DFT-r2SCAN run on AuPd5Mn2 in Pbam, No. 55 finished: 3d-projected local density of states at the Fermi level per eV per manganese atom = 0.20, 4d-projected local density of states at the Fermi level per eV per palladium atom = 0.64, 5d-projected local density of states at the Fermi level per eV per gold atom = 0.20
DFT-r2SCAN run on Au2CaBa2 in P4/mbm, No. 127 finished: 5d-projected local density of states at the Fermi level per eV per barium atom = 0.86, 3d-projected local density of states at the Fermi level per eV per calcium atom = 0.56, 5d-projected local density of states at the Fermi level per eV per gold atom = 0.037